Calculated properties

Formula, Space group, Functional, Volume [A^3/atom]
Mg2ZrPbO6, R3, r2SCAN, 12